Computed values

CrRu2Zn2 [I4/mmm] by AM05 (remark: doubtful: it includes the strain energy of another functional's geometry) -> ΔH$_f$ 0.02 eV atom⁻¹